Simulation summary

CuGaTeS [Cc, No. 9], temperature: 600, bands: hse06, carriers: electrons, doping: 19
functional: perturbation theory (r2SCAN)
electronic permittivity, as AMSET was given it: 9.7

(001) Cu2HgSiSe4 surface [I-42m, No. 121]
functional: r2SCAN+rVV10
remark: may be polar
surface energy: 1.17 J/m2

barium yttrium oxide [Pnma, No. 62], gap: HSE06, wavelength: 589, thickness: 500
functional: r2SCAN with independent particles and HSE06's gap, where absorption reaches 1 per μm
remark: 0.59 eV above the gap
photon energy at which absorption reaches 1 per μm: 5.45 eV

Cs2Li2As [P-3m1]
functional: r2SCAN
least plasma energy over polarisations: 1.29 eV
ratio of the second-greatest to the greatest of the three principal plasma energies: 1
share of sunlight that a flat surface absorbs: 80 %
transmittance of daylight through a film 10 nm thick: 78 %
plasmonic quality −ε1/ε2 at 633 nm: 0.00
reflectance at 633 nm: 17 %

kyanite-type Al2GeO5
functional: Boltzmann equation in r2SCAN
share of the lattice thermal conductivity that is tunnelling between modes at 300 K by the Boltzmann equation in r2SCAN: 2.98 %
ratio of the best direction's lattice thermal conductivity to the worst's at 300 K by the Boltzmann equation in r2SCAN: 1.26
lattice thermal conductivity in its worst direction at 300 K by the Boltzmann equation in r2SCAN: 19.13 W/(m K)
mean width of the phonons, as a share of their frequency, at 300 K by the Boltzmann equation in r2SCAN: 0.81 %
mean lattice thermal conductivity at 300 K by the Boltzmann equation in r2SCAN: 21.35 W/(m K)
mean lattice thermal conductivity in r2SCAN at 300 K in grains of 20 nm: 5.24 W/(m K)

NbNi2B2 [I4/mmm, No. 139]
functional: r2SCAN
volume: 9.7 Å³/atom

zirconium diselenide [P-3m1, No. 164]
functional: AMSET without the carriers' screening of phonons (r2SCAN's bands fitted to HSE06's, with spin-orbit coupling)
mobility of holes at 600 K by AMSET: 25 cm²/(V s)
peak power factor with holes at 600 K by AMSET: 8.3 μW/(cm K²)
Seebeck coefficient with 10¹⁹ holes per cm³ at 600 K by AMSET: 292 μV/K
peak figure of merit with holes at 600 K for an assumed lattice: 0.29
mobility of holes at 600 K by AMSET along the second-best axis: 13 cm²/(V s)
rate at which polar phonons scatter holes in the pure crystal at 600 K: 172.5 per ps

(21-2) NaTa3O8 surface [P21/c, No. 14]
functional: r2SCAN
surface energy: 1.13 J/m2

SrCu2O3 [Cmmm, No. 65], temperature: 300
functional: Boltzmann equation in the hybrid HSE06
mean width of the phonons, as a share of their frequency, at 300 K by the Boltzmann equation in HSE06: 2.50 %
share of the lattice thermal conductivity that is tunnelling between modes at 300 K by the Boltzmann equation in HSE06: 4.55 %

Nb2CAs MAX phase [P63/mmc], (10-12) surface
functional: r2SCAN
work function: 3.52 eV

(20-21) NbVGeC surface [P63mc, No. 186]
functional: r2SCAN
surface energy: 2.03 J/m2

LiCu5I6 [P3m1, No. 156]
functional: r2SCAN+rVV10
theoretical band gap: 2.20 eV

CuNbO3F [P-1, No. 2]
functional: r2SCAN+U with independent particles and r2SCAN+U's gap, at long wavelengths
long-wave birefringence by independent particles: 0.306
long-wave refractive index by independent particles: 2.22

Ta4Ir5 [Immm]
functional: r2SCAN
magnetic moment: 0.00 μB/atom

AgMg2GaSe4 [I-42m, No. 121]
functional: Meep, on r2SCAN with the gap of HSE06
efficiency of a flat lens's zone at 532 nm: 62.2 %

BiGeTe3 [P-31m, No. 162]
functional: perturbation theory (r2SCAN)
electronic permittivity, as AMSET was given it: 14.8

RbUO3 [Pm-3m, No. 221]
functional: r2SCAN+rVV10
free path beyond which half of the heat is carried at 300 K by the Boltzmann equation in r2SCAN: 15.7 nm
share of the heat-carrying phonons' scattering that is by four-phonon collisions at 300 K by the Boltzmann equation in r2SCAN: 9.0 %

HfRuGe [P-62m, No. 189]
functional: r2SCAN
volume: 16.2 Å³/atom

(100) La4Co2Sn5 surface [C2/m, No. 12]
functional: r2SCAN
work function: 3.38 eV

(010) theta-iron carbide surface
functional: r2SCAN
surface energy: 2.14 J/m2

Co3Ni13 [Amm2, No. 38]
functional: r2SCAN+rVV10
bulk modulus: 229 GPa

(11-3) double perovskite LiNd2OsO6 surface
functional: r2SCAN
surface energy: 1.29 J/m2

Y4N3 [R-3m, No. 166]
functional: r2SCAN
width of the hyperbolic range of photon energy: 0.09 eV
chroma C*: 25
lightness L*: 55
redness a*: 15
yellowness b*: 20
least plasma energy over polarisations: 1.38 eV

La2Si3O9 [P63/m], (11-21) surface
functional: r2SCAN
surface energy: 1.01 J/m2